harmonic transition-state theory on optB88-vdW//rev-vdW-DF2 predicts that the reaction Cu(dmap)2* → Cu(CH3N(CH3)CH2C(CH3)O)(dmap)* + H* on Al-terminated θ-CuAl2(001) precovered with 5.5 CH3 per nm² (1.83 nm² cell, dmap: 1-dimethylamino-2-propoxide) (remark: the same calculation in rev-vdW-DF2 missed its lab check on clean surfaces' barriers; the surface itself rearranges; the layer rearranges into a higher form than its reference, and a lower one may exist; may be too fast, as any rise to the separated fragments isn't counted) has a log10 of the forward rate constant in s⁻¹ (200 °C) of -5.2, a log10 of the forward rate constant in s⁻¹ (300 °C) of -2.0, a log10 of the forward rate constant in s⁻¹ (400 °C) of 0.3 and a log10 of the reaction probability per collision from the gas (300 °C, if the layer doesn't block it) of 0.0. harmonic transition-state theory on RPBE//rev-vdW-DF2 gives hydrogen abstraction from NH$_3$* by acac*, yielding NH$_2$* and Hacac*, on Rh(111) (Hacac: acetylacetone (enol), acac: acetylacetonate) a log10 of the forward rate constant in s⁻¹ (200 °C, per site at unit coverages) of 2.2, a log10 of the forward rate constant in s⁻¹ (300 °C, per site at unit coverages) of 3.9, a log10 of the forward rate constant in s⁻¹ (400 °C, per site at unit coverages) of 5.1 and a log10 of the backward rate constant in s⁻¹ (300 °C, per site at unit coverages) of 8.3. harmonic transition-state theory on rev-vdW-DF2 gives the step in which adsorbed CH$_2$CHCHO and adsorbed O react to give adsorbed CHCHCHO and adsorbed OH on Cu(111) (remark: this method missed its lab check on barriers) a log10 of the forward rate constant in s⁻¹ (200 °C, per site at unit coverages) of 4.0, a log10 of the forward rate constant in s⁻¹ (300 °C, per site at unit coverages) of 5.6, a log10 of the forward rate constant in s⁻¹ (400 °C, per site at unit coverages) of 6.8 and a log10 of the backward rate constant in s⁻¹ (300 °C, per site at unit coverages) of 4.6. harmonic transition-state theory on RPBE//rev-vdW-DF2 gives the reaction Ru(PhEt)(chd)* → Ru(cyclo[C(CHCH3)CHCHCHCHCH])(chd)* + H* on Ru(0001) precovered with 7.5 NH per nm² (1.59 nm² cell, PhEt: ethylbenzene, chd: 1,3-cyclohexadiene) (remark: may be too fast, as any rise to the separated fragments isn't counted; the reactant is unbound in this method, so this means little) a log10 of the forward rate constant in s⁻¹ (200 °C) of -8.5, a log10 of the forward rate constant in s⁻¹ (300 °C) of -4.8 and a log10 of the forward rate constant in s⁻¹ (400 °C) of -2.2.